DFT results

With isotropic Eliashberg theory in r2SCAN, we obtain for Li₂CuAl (F-43m, cubic) a Tc obtained from the isotropic Eliashberg equations with the r²SCAN functional of 0.2 K. Calculations on ordered Hf₀.₅Zr₀.₅Tc (Fm-3m, cubic) with isotropic Eliashberg theory in r2SCAN yield a Tc obtained from the isotropic Eliashberg equations with the r²SCAN functional of 0.3 K. With isotropic Eliashberg theory in r2SCAN, we obtain for PtAg₃ (Pm-3m, cubic) a Tc obtained from the isotropic Eliashberg equations with the r²SCAN functional of 0.0 K. Calculations on KNb₄O₅F (P4/mmm, tetragonal) with isotropic Eliashberg theory in r2SCAN yield a Tc obtained from the isotropic Eliashberg equations with the r²SCAN functional of 0.0 K. With isotropic Eliashberg theory in r2SCAN, we obtain for Ba₃SrSn₃Si (Amm2, orthorhombic) a Tc obtained from the isotropic Eliashberg equations with the r²SCAN functional of 0.0 K. With isotropic Eliashberg theory in r2SCAN, we obtain for Sr2Rh3Pd (R-3m) a Tc obtained from the isotropic Eliashberg equations with the r²SCAN functional of 1.2 K. Calculations on TiFe (Pm-3m) with isotropic Eliashberg theory in r2SCAN yield a Tc obtained from the isotropic Eliashberg equations with the r²SCAN functional of 0.0 K. With isotropic Eliashberg theory in r2SCAN, we obtain for Zr₅Bi₃Se (P6₃/mcm, hexagonal) a Tc obtained from the isotropic Eliashberg equations with the r²SCAN functional of 1.4 K. Calculations on CuBe₃ (P6₃/mmc, hexagonal) with isotropic Eliashberg theory in r2SCAN yield a Tc obtained from the isotropic Eliashberg equations with the r²SCAN functional of 1.1 K. Calculations on MgHg₂ (I4/mmm, tetragonal) with isotropic Eliashberg theory in r2SCAN yield a Tc obtained from the isotropic Eliashberg equations with the r²SCAN functional of 0.9 K. When MgHg2 (I4/mmm) is measured, the superconducting temperature is 4 K (tI6 (MoSi2)). Calculations on half-Heusler ZrNiBi with isotropic Eliashberg theory in r2SCAN yield a Tc obtained from the isotropic Eliashberg equations with the r²SCAN functional of 2.4 K. Calculations on AuCu3-type ThSn₃ (Pm-3m, cubic) with isotropic Eliashberg theory in r2SCAN yield a Tc obtained from the isotropic Eliashberg equations with the r²SCAN functional of 2.9 K. As measured, ThSn3 (Pm-3m) has a superconducting temperature of 3.33 K (L1_2).